DFT results

According to rev-vdW-DF2//r²SCAN+rVV10, Cl₂ adsorbed on H-terminated Si(100)-(2×1) with one H per dimer atom (coverage 0.85 per nm², reacted: split into 2 × Cl (on Si), 1 Cl-Cl bond opened) (remark: not checked against measurements; other products may be lower) has a reactive adsorption energy from the gas (negative if exothermic) of -3.39 eV.

According to r²SCAN+rVV10, Si2H6 adsorbed on bare Ir(111) (coverage 0.98 per nm², reacted: split into Si2H2 (on Ir) and 4 × H (on Ir), 4 Si-H bonds opened) (remark: this method missed its lab check) has a reactive adsorption energy from the gas (negative if exothermic) of -6.15 eV.

According to r²SCAN+rVV10, SiMe3(OEt) adsorbed on Mo(110), with half a layer of O in threefold hollows (2×1) (coverage 0.89 per nm², reacted: split into SiC3H9 (on O) and C2H5O (on Mo), 1 Si-O bond opened) (remark: not checked against measurements; other products may be lower) has a reactive adsorption energy from the gas (negative if exothermic) of -2.11 eV.

According to RPBE, the PH₃ adsorption complex on clean W(110) (coverage 0.88 per nm², reacted: split into PH (on W) and 2 × H (on W), 2 P-H bonds opened) (remark: the same calculation in r2SCAN+rVV10 missed its lab check; other products may be lower) has a reactive adsorption energy from the gas (negative if exothermic) of -3.31 eV.

At the r²SCAN+rVV10 level, the InI₃ adsorption complex on clean Cu(111) (coverage 1.14 per nm², reacted: split into In (on Cu) and 3 × I (on Cu), 3 I-In bonds opened) (remark: this method missed its lab check; counts from the monomer, though the vapour can be largely dimers; other products may be lower) shows a reactive adsorption energy from the gas (negative if exothermic) of -4.14 eV.

According to r²SCAN+rVV10, O3 adsorbed on amorphous SiO2 with 2.1 OSiMe3 and 2.1 OH per nm² (coverage 0.69 per nm², reacted: CH3O3 (with CH3 from the surface, on Si)) (remark: not checked against measurements; one small patch, and a learned potential made the glass; the surface is metastable, as it has a lower form; other products may be lower) has a reactive adsorption energy from the gas (negative if exothermic) of -3.06 eV.

According to rev-vdW-DF2//r²SCAN+rVV10, WF₆/m-ZrO₂(1̄11) (clean surface) (coverage 0.75 per nm², reacted: split into WF5 (on O and Zr) and F (on Zr), 1 W-F bond opened) (remark: not checked against measurements; other products may be lower) has a reactive adsorption energy from the gas (negative if exothermic) of -2.20 eV.

At the r²SCAN+rVV10 level, PH3 adsorbed on bare NiSi(010), in the setting Pnma, whose b is the shortest axis (coverage 0.89 per nm², reacted: split into PH2 (on Si) and H (on Si), 1 P-H bond opened) (remark: not checked against measurements; the thin slab distorts; the surface is metastable, as it has a lower form; other products may be lower) shows a reactive adsorption energy from the gas (negative if exothermic) of -1.98 eV.

At the rev-vdW-DF2//r²SCAN+rVV10 level, AlMe3 adsorbed on fluorinated wurtzite ZnO(0001), with 5.6 bridging F per nm² (coverage 0.92 per nm², reacted: split into AlC2H6 (on F and Zn) and CH3 (on Zn), 1 Al-C bond opened) (remark: not checked against measurements; the slab has an unscreened polarization field; counts from the monomer, though the vapour can be largely dimers; other products may be lower) shows a reactive adsorption energy from the gas (negative if exothermic) of -2.87 eV.

According to r²SCAN+rVV10, SiH₂Cl₂(ads) on bare α-phase Al₂O₃(0001) (coverage 0.73 per nm², reacted: split into SiH2 (on O) and 2 × Cl (on Al), 2 Si-Cl bonds opened) (remark: not checked against measurements; other products may be lower) has a reactive adsorption energy from the gas (negative if exothermic) of -3.14 eV.

According to RPBE-D3//r²SCAN+rVV10, SiH₃(NiPr₂) adsorbed on a bare AlN(101̄0) slab (coverage 1.08 per nm², reacted: split into SiC6H16N (on Al and N) and H (on Al), 1 Si-H bond opened) (remark: not checked against measurements; other products may be lower) has a reactive adsorption energy from the gas (negative if exothermic) of -3.29 eV.

According to HSE06-D3//r²SCAN+rVV10, atomic F on the (101̄0) surface of GaN whose topmost Ga and N atoms each carry one NH₂ and one H, respectively (coverage 1.01 per nm², reacted: on 1 Ga, H2N came loose from the slab, and in the surface 1 Ga-N bond opened) (remark: not checked against measurements; other products may be lower) has a reactive adsorption energy from the gas (negative if exothermic) of -2.31 eV.

According to r²SCAN+rVV10, Zr(NMe2)4 adsorbed on β-Si3N4(0001) with 6.0 F and 6.0 NH per nm² (coverage 0.67 per nm², reacted: split into ZrC6H18N3F (with F from the surface, unbound) and C2H6N (on Si), 1 Zr-N bond opened) (remark: not checked against measurements; other products may be lower) has a reactive adsorption energy from the gas (negative if exothermic) of -1.41 eV.

According to r²SCAN+rVV10, O₃ on Ge(100)-(2×1) where every dimer carries one OH on one atom and one H on the other, the OH always on the same side of the row (coverage 0.78 per nm², reacted: split into O (on Ge) and O2 (on Ge), 1 O-O bond opened) (remark: not checked against measurements; other products may be lower) has a reactive adsorption energy from the gas (negative if exothermic) of -5.87 eV.

According to RPBE-D3//r²SCAN+rVV10, O₃ on the chlorinated (1̄11) surface of monoclinic HfO₂, carrying 2.3 terminal and 6.9 bridging Cl per nm² (coverage 0.76 per nm², reacted: split into O2Cl (with Cl from the surface, unbound) and O (on Hf), 1 O-O bond opened) (remark: not checked against measurements; other products may be lower) has a reactive adsorption energy from the gas (negative if exothermic) of -0.10 eV.

At the vdW-DF2 level, the B₂H₆ adsorption complex on clean Ta(110) (coverage 0.81 per nm², reacted: split into 2 × BH2 (on Ta) and 2 × H (on Ta), 4 B-H bonds opened) (remark: the same calculation in r2SCAN+rVV10 missed its lab check) shows a reactive adsorption energy from the gas (negative if exothermic) of -3.02 eV.